Calculated properties

| crystal | case | theory | remark | ⁶⁷Zn quadrupolar coupling constant C_Q [MHz] | EFG asymmetry parameter η |
|---|---|---|---|---|---|
| amorphous In-Zn oxide (In:Zn = 1:2) | Zn atom (bonded to 4 O at 1.95 to 1.96 Å), defect-free, quenched sample 3 | r²SCAN | such values missed their lab check; a learned potential made the glass | 24.8 | 0.24 |